Computed values

1. 4H-SiC in P63mc, Ga on Si's site next to S on C's site: HSE06 hybrid DFT (remark: at or just beyond a band edge in HSE06) transition level above valence band (0/-1) 3.15 eV, transition level below conduction band (0/-1) -0.01 eV
2. Ca2PtSnO6 in P21/c, Ca vacancy: r2SCAN with HSE06 band edges (remark: further charges may be stable) transition level above valence band (-1/-2) 0.73 eV, transition level below conduction band (-1/-2) 2.02 eV
3. orthorhombic MgGeN2 in Pna21, Fe on Mg's site: HSE06 hybrid DFT transition level above valence band (+1/0) 1.88 eV, transition level below conduction band (+1/0) 2.26 eV
4. monoclinic Cu6Zn3Sn3Se4S8 in Cm, lithium dopant on a zinc site, 2a position with (x, y, z) = (0.84, 0, 0.17): r2SCAN with HSE06 band edges transition level above valence band (0/-1) 0.05 eV, transition level below conduction band (0/-1) 0.88 eV
5. tetragonal perovskite SrZrO3, iron dopant on a zirconium site: HSE06 hybrid DFT (remark: The perfect crystal gains by a distortion that a defect or a carrier set off in another calculation, so it is probably unstable at 0 K, and these numbers are for the undistorted form) transition level above valence band (+3/+2) 0.18 eV, transition level below conduction band (+3/+2) 5.05 eV, transition level above valence band (+2/+1) 0.49 eV, transition level below conduction band (+2/+1) 4.73 eV, transition level above valence band (+1/0) 1.05 eV, transition level below conduction band (+1/0) 4.17 eV
6. monoclinic Sr3Al2As4 in C2/c, arsenic vacancy, crystallographic site 8f, atomic coordinates (0.16, 0.08, 0.57): r2SCAN+rVV10 with HSE06 band edges (remark: further charges may be stable) transition level above valence band (+2/+1) 0.14 eV, transition level below conduction band (+2/+1) 1.64 eV, transition level above valence band (+1/0) 1.08 eV, transition level below conduction band (+1/0) 0.70 eV, transition level above valence band (0/-1) 1.35 eV, transition level below conduction band (0/-1) 0.42 eV
7. GaAs, defect pair of a gallium vacancy and a nitrogen dopant on an arsenic site: HSE06 hybrid DFT transition level above valence band (-1/-2) 0.45 eV, transition level below conduction band (-1/-2) 0.90 eV, transition level above valence band (-2/-3) 0.65 eV, transition level below conduction band (-2/-3) 0.70 eV
8. tetragonal MgGa2SnAs4 in I-42m, magnesium vacancy: DD-RSH-CAM transition level above valence band (-1/-2) 0.60 eV, transition level below conduction band (-1/-2) 0.71 eV
9. AlTaO4 in Pbcn, Tm on Ta's site: HSE06 hybrid DFT (remark: further charges may be stable; 4f levels left out) transition level above valence band (-1/-2) 0.96 eV, transition level below conduction band (-1/-2) 4.00 eV
10. InGa3N4 in P3m1, N vacancy, site 1b at 1/3 2/3 0.92: DD-RSH-CAM (remark: further charges may be stable) transition level above valence band (+1/0) 2.07 eV, transition level below conduction band (+1/0) 0.02 eV
11. triclinic Ge4Se3S in P-1, selenium vacancy, Wyckoff position 2i (0.3, 0.3, 0.35): HSE06 hybrid DFT (remark: further charges may be stable) transition level above valence band (+2/0) 0.64 eV, transition level below conduction band (+2/0) 0.83 eV, transition level above valence band (0/-1) 0.88 eV, transition level below conduction band (0/-1) 0.58 eV, transition level above valence band (-1/-2) 0.96 eV, transition level below conduction band (-1/-2) 0.50 eV
12. monoclinic Cu2CdGeTe2S2 in C2, indium dopant on a cadmium site: r2SCAN with HSE06 band edges transition level above valence band (+1/0) 1.03 eV, transition level below conduction band (+1/0) 0.01 eV
13. rhombohedral CaAl2O(BO3)2 in R-3c, hydrogen interstitial defect: r2SCAN with HSE06 band edges transition level above valence band (+1/-1) 4.02 eV, transition level below conduction band (+1/-1) 2.56 eV
14. Ba2GeSb4S10 in P42/mbc, As on Ge's site: HSE06 hybrid DFT transition level above valence band (+1/-1) 1.28 eV, transition level below conduction band (+1/-1) 0.58 eV
15. LiZn(CO3)(OH) in Pmn21, Al on Zn's site: HSE06 hybrid DFT (remark: further charges may be stable) transition level above valence band (+1/-1) 5.13 eV, transition level below conduction band (+1/-1) 0.80 eV
16. orthorhombic AgCuS in Cmcm, native sulfur interstitial: HSE06 hybrid DFT (remark: further charges may be stable) transition level above valence band (0/-2) 0.92 eV, transition level below conduction band (0/-2) 0.11 eV
17. tetragonal LaVO4 in I41/amd, chlorine dopant on an oxygen site: HSE06 hybrid DFT transition level above valence band (+1/0) 2.81 eV, transition level below conduction band (+1/0) 1.77 eV
18. orthorhombic Pb5ZrTi4O15 in Cmm2, zirconium vacancy: HSE06 hybrid DFT transition level above valence band (+3/+2) 0.28 eV, transition level below conduction band (+3/+2) 2.93 eV, transition level above valence band (+2/0) 0.39 eV, transition level below conduction band (+2/0) 2.82 eV, transition level above valence band (0/-4) 0.66 eV, transition level below conduction band (0/-4) 2.55 eV
19. tetragonal KCdSb in P4/nmm, cadmium antisite on the potassium site: HSE06 hybrid DFT transition level above valence band (+1/0) 0.35 eV, transition level below conduction band (+1/0) 0.03 eV
20. alpha-Al2O3 in R-3c, defect pair of an aluminum vacancy and a chlorine dopant on an oxygen site: PBE0 (remark: Cl_O–v_Al(+2) can rearrange into a lower defect; Cl_O–v_Al can rearrange into a lower defect) transition level above valence band (+2/+1) 1.33 eV
21. trirutile ZnTa2O6, cobalt dopant on a zinc site: r2SCAN with HSE06 band edges (remark: further charges may be stable) transition level above valence band (0/-1) 3.79 eV, transition level below conduction band (0/-1) 0.67 eV
22. tetragonal scheelite BiVO4, hydrogen interstitial defect: DD-RSH-CAM transition level above valence band (+1/0) 1.67 eV, transition level below conduction band (+1/0) 2.24 eV
23. orthorhombic WMoSe4 in Cmm2, rhenium dopant on a tungsten site: r2SCAN+rVV10 with HSE06 band edges transition level above valence band (+1/0) 1.01 eV, transition level below conduction band (+1/0) 0.48 eV, transition level above valence band (0/-1) 1.33 eV, transition level below conduction band (0/-1) 0.17 eV
24. α-quartz GeO2 in P3121, Al on Ge's site: r2SCAN meta-GGA transition level above valence band (+1/0) -0.09 eV, transition level above valence band (0/-1) 0.84 eV